First-principles data

PBEsol + Boltzmann transport with a constant mean free path run on Ta2PdSe6 in C2/m, #12, crystal structure from r²SCAN, cell edges b, c, a in order of increasing length (remark: the same calculation in r2SCAN missed its lab check; without dispersion, so weakly bound layers or chains may lie too far apart; the mean Hall coefficient's sign depends on the scattering that is assumed; so anisotropic that a polycrystal's value can lie far from the mean; numerically unsure, as it hardly conducts in one direction) finished: direction-averaged ordinary low-field Hall coefficient R_H at 295 K (negative for electrons) = -0.765 ×10⁻¹⁰ m³/C
LAK run on FeB-type titanium monoboride (remark: not checked against measurements) finished: ballistic conductance per unit area across the (001) plane = 0.558 ×10¹⁵ S/m², ballistic conductance per unit area across the (100) plane = 0.505 ×10¹⁵ S/m², ballistic conductance per unit area across the (010) plane = 1.02 ×10¹⁵ S/m², ballistic conductance per unit area across the (110) plane = 0.936 ×10¹⁵ S/m², ballistic conductance per unit area across the (101) plane = 0.532 ×10¹⁵ S/m², ballistic conductance per unit area across the (011) plane = 0.892 ×10¹⁵ S/m²
DFT-r2SCAN run on non-crystalline In–Ga–Zn oxide with [In]:[Ga]:[Zn] = 2:1:1, Ga atom (bonded to 5 O; to 4 O without the defect; 3.65 Å from the defect) at an O vacancy holding one H (charge +1; as H on metal; the missing O was bonded to 1 In, 1 Ga and 2 Zn; nearest metals In at 1.9 Å, Zn at 2.0 Å, Zn at 2.1 Å, Ga at 2.2 Å and Ga at 3.6 Å) (remark: such values missed their lab check; a learned potential made the glass) finished: ⁷¹Ga C_Q = -9.3 MHz, η_Q = 0.84
HSE06 at r2SCAN's lattice run on m-hafnium(IV) oxide, F-H pair (F_i–H_i), charge 0, C1 symmetry, local vibrational mode: the 2nd highest of 2, a bend or wag of H across its bond to O finished: ν_harm = 947 cm^-1